According to SCAN, Ge₂Si (space group C2/m, #12) (under biaxial strain of +1% in the (001) plane) has an energy relative to the unstrained structure of 2.245 meV atom⁻¹ and an avg. in-plane stress (+ = tension) of 1.694 GPa.
According to PET-OMAD-S (machine-learned potential), WGeSi (space group Cmcm, #63) (+2% biaxial strain in (010), no Poisson relaxation) has an energy relative to the unstrained structure of 16.24 meV atom⁻¹ and an avg. in-plane stress (+ = tension) of 8.770 GPa.